Computed values

Calculations on MnCrN2F2 in Cmmm (SL with (m, n) = (1, 1)) with PBEsol+U yield a magnetic moment of 0.8 μB/atom.